First-principles data

PBEsol gives a (10$\bar{1}$0) slab of rhombohedral C2 Ta1 Ti1 [R$\bar{3}$m] (4.5 Å thick film) a density of electronic states g(E) within roughly 0.2 eV on either side of the Fermi level of 0.714 states/eV per atom.
WC gives a (100) slab of tetragonal Co2 Ni1 Si6 [I4/mmm] (5.6 Å thick film) a density of electronic states g(E) within roughly 0.2 eV on either side of the Fermi level of 0.468 states/eV per atom.
optB88-vdW gives the (100) surface of CuSe2 [Pnnm] (7.4 Å film) a density of electronic states g(E) within roughly 0.2 eV on either side of the Fermi level of 0.600 states/eV per atom.
PBE gives rhombohedral Co1 Ni1 Si4 [R$\bar{3}$m] a density of electronic states g(E) within roughly 0.2 eV on either side of the Fermi level of 0.188 states/eV per atom.
PBEsol predicts that the (10-11) surface of Fe2Ni [P-3m1] (7.9 Å film) has a density of electronic states g(E) within roughly 0.2 eV on either side of the Fermi level of 1.177 states/eV per atom, a spin polarization near the Fermi level of -66.02 % and a maximum local spin moment of 2.784 Bohr magnetons.
optB88-vdW predicts that a (001)-cut slab of Ni1 Si1 (around 11 angstroms thick, outermost nickel swapped out for platinum) has a density of electronic states g(E) within roughly 0.2 eV on either side of the Fermi level of 0.353 states/eV per atom.
PBEsol predicts that a (100) slab of tetragonal Ga1 Ge1 Mn1 [P4/nmm] (5.9 Å thick film) has a density of electronic states g(E) within roughly 0.2 eV on either side of the Fermi level of 0.728 states/eV per atom, a spin polarization near the Fermi level of -31.32 % and a maximum local spin moment of 3.006 Bohr magnetons.
vdW-DF2 gives tetragonal Ag1 As2 Cu1 Mg2 [P$\bar{4}$m2] a density of electronic states g(E) within roughly 0.2 eV on either side of the Fermi level of 0.070 states/eV per atom.